Simulation summary

- BaCu2O2 in No. 141: r2SCAN with independent particles and HSE06's gap, where absorption reaches 1 per μm absorption onset (α = 1 μm⁻¹) 2.76 eV
- AgLaOTe in No. 129: r2SCAN with independent particles and r2SCAN's gap, where absorption reaches 1 per μm absorption onset (α = 1 μm⁻¹) 2.12 eV
- Ba2H6Si in No. 156: r2SCAN with independent particles and r2SCAN's gap, where absorption reaches 1 per μm (remark: by direct transitions alone, 1.10 eV above the indirect gap) absorption onset (α = 1 μm⁻¹) 2.79 eV
- CaMgGe in P4/nmm: r2SCAN with independent particles and G0W0's gap, where absorption reaches 1 per μm (remark: by direct transitions alone, 0.21 eV above the indirect gap) absorption onset (α = 1 μm⁻¹) 0.87 eV